Simulation summary

Task: estimate the MACE-MPA-0 (machine-learned potential) result for Ti₃Se₅S (P31m, no. 157) (remark: doubtful: it includes the strain energy of another functional's geometry).
Answer: mixing energy relative to TiSe₂ and TiS₂ in the P-3m1 structure -9.788 meV/atom

Task: estimate the r2SCAN meta-GGA result for Ti₃Se₂S₄ (C2/m, no. 12) (remark: doubtful: it includes the strain energy of another functional's geometry).
Answer: mixing energy relative to TiSe₂ and TiS₂ in the P-3m1 structure 1.466 meV/atom